Simulation summary

| compound | space group | functional | result |
|---|---|---|---|
| Cu4 La3 Si4 | #71 | r2SCAN | nearest neighbours (Cu–Si) 2.37 Å; nearest neighbours (La–Cu) 3.12 Å |
| Ag1 Pd5 Si1 | #123 | r2SCAN | electrons per atom (filled shells, Pd 4d) 9.4; band centre from the Fermi level (filled shells, Pd 4d) -2.66 eV; electrons per atom (filled shells, Ag 4d) 9.8; band centre from the Fermi level (filled shells, Ag 4d) -4.31 eV; electrons per atom (filled shells, Si 3p) 2.5; band centre from the Fermi level (filled shells, Si 3p) -4.52 eV |